DFT results

Compound	System	Method	Remark	log10 of the site-normalized net reaction rate in s⁻¹ at 150 °C, with competing channels neglected	log10 of the site-normalized net reaction rate in s⁻¹ at 250 °C, with competing channels neglected	log10 of the site-normalized net reaction rate in s⁻¹ at 350 °C, with competing channels neglected	log10 of the site-normalized net reaction rate in s⁻¹ at 450 °C, with competing channels neglected
dried amorphous SiO2, with strained, exposed Si and 1.4 free OH per nm²	reaction PH3 → PH2* + H* (with the H going to the surface's O, opening one of the surface's Si-O bonds), 1.45 nm² cell, gas at 10 Pa	transition-state theory on HSE06-D3(BJ)//r²SCAN+rVV10	r2SCAN+rVV10 missed its lab check on sticking probabilities; one patch of a glass that a learned potential made; the product can fall back, so it assumes a further step that takes 1 s; the slab has a lower form	-3.1	-2.3	-2.0	-3.0